Simulation summary

According to rVV10, Po3SeS5 (P1) has a m_e* of 0.24 m₀.
According to DFT-LDA, CsRbZn2Sb2 (P-3m1) has a m_e* of 0.03 m₀.
At the DFT (PBEsol) level, CaPbCdO2Cl2 (Cm) shows a m_e* of 0.86 m₀.
According to EV93, Sc6InN7 (R-3, #148) has a m_e* of 0.38 m₀.
At the LMBJ level, KNaS (P6_3/mmc, #194) shows a m_e* of 0.43 m₀.
According to DFT (PBEsol), YAlCO (R-3m, #166) has a m_e* of 0.37 m₀.
At the vdW-DF-cx level, HfSnPtSe3S3 (P1, #1) (remark: doubtful) shows a m_e* of 0.71 m₀.
According to HSE06+D3(BJ), Bi2OSe2 (C2/m) has a m_e* of 0.18 m₀.
According to HSE03, Hg2Cd4TeSSe4 (Cm, #8) has a m_e* of 0.06 m₀.
According to HSE12, WSi3O8 (Immm) has a m_e* of 1.80 m₀.
At the rMS-RPBEl level, CsAu3Te2 (P-3m1, #164) shows a m_e* of 0.51 m₀.
According to r2SCAN meta-GGA, K2BaS2 (I4/mmm, #139) has a m_e* of 0.58 m₀.
At the HISS level, SrZnSeO5 (C2/c, #15) shows a m_e* of 0.40 m₀.
According to DFT (PBEsol), Ga5PAs3Sb (Imm2, #44) (remark: doubtful: the gap is so narrow that the bands may be inverted) has a m_e* of 0.03 m₀.
At the mBJ level, Cu2B2S3Se (C2, #5) shows a m_e* of 0.46 m₀.
According to r2SCAN+D3(BJ), HfSn2S4Se2 (P-3m1, #164) has a m_e* of 0.45 m₀.